At the PET-OMat-S+D3(BJ) (machine-learned potential) level, ordered AlP$_{0.5}$As$_{0.5}$ in Pm (uniaxial strain ε = -0.8% along [010]) shows an E(ε) − E(0) of 0.490 meV per atom and an axial stress under uniaxial loading (tensile positive) of -0.929 GPa. At the MACE-MPA-0 (machine-learned potential) level, Ag3 Cd1 in P6$_3$/mmc (uniaxial strain ε = +0.75% along [0001]) shows an E(ε) − E(0) of 0.302 meV per atom and an axial stress under uniaxial loading (tensile positive) of 0.688 GPa. At the r2SCAN+rVV10 level, ScGeSbTe4 in R3m (+1% biaxial strain in the (0001) plane) shows an E(ε) − E(0) of 1.414 meV per atom and a mean biaxial stress (tension positive) of 0.752 GPa. According to MACE-MPA-0 (machine-learned potential), Co1 Ni1 Ru1 in C2/m (uniaxial strain ε = -1.5% along [010]) has an E(ε) − E(0) of 2.320 meV per atom and an axial stress under uniaxial loading (tensile positive) of -4.217 GPa. At the PET-MAD-S 1.6 (machine-learned potential) level, rhombohedral Sb (+2.25% biaxial strain parallel to (0001), zero out-of-plane strain) shows an E(ε) − E(0) of 9.966 meV per atom and a mean biaxial stress (tension positive) of 2.193 GPa. At the SevenNet-0+D3(BJ) (machine-learned potential) level, Ga1 In3 S1 Se3 in P3m1 (uniaxial strain ε = +2.4% along [11-20]) shows an E(ε) − E(0) of 2.548 meV per atom and an axial stress under uniaxial loading (tensile positive) of 1.214 GPa. According to PET-OMat-S (machine-learned potential), C3 Ge1 Si3 Sn1 in Pm (uniaxial strain ε = +0.75% along [001]) has an E(ε) − E(0) of 0.695 meV per atom and an axial stress under uniaxial loading (tensile positive) of 2.054 GPa. According to r2SCAN meta-GGA, cubic La2O3 in Ia-3 (+2.4% biaxial strain in the (111) plane) has an E(ε) − E(0) of 12.02 meV per atom and a mean biaxial stress (tension positive) of 4.227 GPa. According to DFT (PBEsol), ordered Ga$_{1.5}$Al$_{0.5}$O$_3$ in Cm (+0.75% [100]/[010] shear strain) has an E(ε) − E(0) of 0.174 meV per atom and a shear stress of 0.740 GPa. According to DFT (PBE), wurtzite AlAs (-3% biaxial strain parallel to (10-10), zero out-of-plane strain) has an E(ε) − E(0) of 23.21 meV per atom and a mean biaxial stress (tension positive) of -5.559 GPa. At the RPBE level, Ni1 Pt1 Si2 in Pmc2$_1$ (-1.5% (001) biaxial strain) (remark: doubtful: it includes the strain energy of another functional's geometry) shows an E(ε) − E(0) of 9.554 meV per atom. At the MACE-MPA-0 (machine-learned potential) level, Al2 La1 O6 Y1 in I-42m (+1.6% biaxial strain parallel to (001), zero out-of-plane strain) shows an E(ε) − E(0) of 6.957 meV per atom and a mean biaxial stress (tension positive) of 6.194 GPa. According to MACE-MPA-0 (machine-learned potential), Hf1 N4 Ti2 Zr1 in Pmmm (+0.8% (010) biaxial strain) has an E(ε) − E(0) of 2.390 meV per atom and a mean biaxial stress (tension positive) of 4.295 GPa. At the DFT (PBEsol) level, cubic KTaO$_3$ (uniaxial [110] strain of +3%, laterally clamped) shows an E(ε) − E(0) of 11.79 meV per atom and an axial stress under uniaxial loading (tensile positive) of 10.10 GPa. At the MACE-MPA-0 (machine-learned potential) level, Ba1 Pt5 in P6/mmm (-1.5% (0001) biaxial strain) shows an E(ε) − E(0) of 6.356 meV per atom and a mean biaxial stress (tension positive) of -3.514 GPa. According to PBE+D3(BJ), Bi2 Ca1 O6 Sn1 in R-3 (-0.75% (0001) biaxial strain) has an E(ε) − E(0) of 1.167 meV per atom and a mean biaxial stress (tension positive) of -1.691 GPa. According to SevenNet-0 (machine-learned potential), B-Ta$_2$O$_5$ in C2/c (+2.4% (001) biaxial strain) has an E(ε) − E(0) of 9.933 meV per atom and a mean biaxial stress (tension positive) of 5.294 GPa. According to PBE+D3, Ga7 In1 S4 Se4 in Cm (uniaxial [010] strain of +2%, laterally clamped) has an E(ε) − E(0) of 2.584 meV per atom and an axial stress under uniaxial loading (tensile positive) of 1.693 GPa. According to DFT (PBEsol), Pd1 Pt3 Si4 in Amm2 (uniaxial strain ε = +1% along [010]) has an E(ε) − E(0) of 0.548 meV per atom and an axial stress under uniaxial loading (tensile positive) of 1.132 GPa. According to PET-OMAD-S (machine-learned potential), O5 Ta1 V1 in P2$_1$/m (-2% (100) biaxial strain) has an E(ε) − E(0) of 12.70 meV per atom and a mean biaxial stress (tension positive) of -7.830 GPa. At the MACE-MPA-0 (machine-learned potential) level, Ni2 Pd1 Sb4 Zn1 in P2/m (-1.5% (100) biaxial strain) shows an E(ε) − E(0) of 4.338 meV per atom and a mean biaxial stress (tension positive) of -2.368 GPa. At the MACE-MPA-0 (machine-learned potential) level, Li5VP2O9 in I4/mcm (-0.5% biaxial strain in the (100) plane) shows an E(ε) − E(0) of 0.261 meV per atom and a mean biaxial stress (tension positive) of -0.806 GPa. At the DFT (PBEsol) level, Cd5 S2 Se2 Te1 in I-4m2 (-0.75% (100) biaxial strain) shows an E(ε) − E(0) of 0.948 meV per atom and a mean biaxial stress (tension positive) of -0.590 GPa. At the r2SCAN meta-GGA level, Cu2 In1 La1 O4 in C2/m (+2% (001) biaxial strain) shows an E(ε) − E(0) of 6.072 meV per atom and a mean biaxial stress (tension positive) of 3.085 GPa. At the DFT (PBE) level, ordered Ga$_{0.5}$Al$_{0.5}$P in P-4m2 (uniaxial strain ε = -0.8% along [100]) shows an E(ε) − E(0) of 0.569 meV per atom and an axial stress under uniaxial loading (tensile positive) of -1.045 GPa. At the DFT (PBEsol) level, Al1 Ti3 in P6$_3$/mmc (-2.25% (0001) biaxial strain) shows an E(ε) − E(0) of 14.37 meV per atom and a mean biaxial stress (tension positive) of -6.337 GPa. At the PET-OMat-S+D3(BJ) (machine-learned potential) level, a two-dimensional (2D) nanosheet of Bi2 Sb4 Se3 Te6 (isotropic in-plane strain of +4%) shows an E(ε) − E(0) of 21.03 meV per atom and a mean in-plane 2D stress (positive = tensile) of 2.556 N/m. According to DFT (PBEsol), ordered InP$_{0.2}$As$_{0.8}$ in I-4m2 (uniaxial strain ε = +1.5% along [110]) has an E(ε) − E(0) of 0.893 meV per atom and an axial stress under uniaxial loading (tensile positive) of 0.745 GPa. According to PET-OMat-S (machine-learned potential), Cu2InAlO4 in C2/m (-0.5% biaxial strain in the (010) plane) has an E(ε) − E(0) of 0.658 meV per atom and a mean biaxial stress (tension positive) of -1.685 GPa. At the PET-OMat-S+D3(BJ) (machine-learned potential) level, a two-dimensional (2D) nanosheet of Al1 N2 P1 (isotropic in-plane strain of -0.8%) shows an E(ε) − E(0) of 2.367 meV per atom and a mean in-plane 2D stress (positive = tensile) of -2.569 N/m. According to MACE-MPA-0 (machine-learned potential), As2 Mn1 Nb1 in P-3m1 (-1% (0001) biaxial strain) has an E(ε) − E(0) of 0.767 meV per atom and a mean biaxial stress (tension positive) of -0.750 GPa. According to SevenNet-0 (machine-learned potential), ordered HgBr$_{0.5}$I$_{0.5}$ in I4mm (+2% (110) biaxial strain) has an E(ε) − E(0) of 2.581 meV per atom and a mean biaxial stress (tension positive) of 0.500 GPa.